crystal	symmetry	method	remark	formation energy from the elements [eV per atom]	expt.
ordered RbMgP₀.₅Sb₀.₅	P4mm	r2SCAN	-	-0.73	-
MnSn2	Pnnm	HSE06	not the ground state; doubtful: it relaxed to a cell whose proportions differ from the given one's by over 8%	0.12	MnSn2 (tetragonal, I4/mcm): formation enthalpy = -27.4 kJ/mol (298 K)
ordered Hf₀.₅Ti₂.₅Fe₂Ni	I4/mmm	r2SCAN	-	-0.22	-
LaTiN₂	R3̄m	r²SCAN-L	-	-1.53	-
WGe2	I4/mmm	HSE06	-	0.05	-
Cd3ZnTe4	Pm	r²SCAN+SOC	doubtful: it includes the strain energy of another functional's geometry	-0.54	-
TaIrCu₄	F4̄3m	TM	-	-0.15	-
SrCdIn₂Sn	I4mm	r2SCAN	-	-0.38	-
LaAlCO	P6₃mc	LDA	doubtful: it includes the strain energy of another functional's geometry	-1.54	-
Sn₂Zn₃Te₅	I4̄m2	LDA	-	-0.05	-
Zr₃AlCN	P3̄m1	r2SCAN	-	-1.16	-
Ti₃Zn₆Si₂Ge	C2/m	optB86b-vdW	doubtful: it includes the strain energy of another functional's geometry	-0.32	-